DFT results

1. Cr2GaC MAX phase in P63/mmc, +1.5% uniaxial strain along [1-100]: DFT (PBEsol) cell volume per atom 10.9 Å³/atom
2. cubic double perovskite Sr2MnMoO6: DFT (r2SCAN) net spin moment 0.40 Bohr magnetons per atom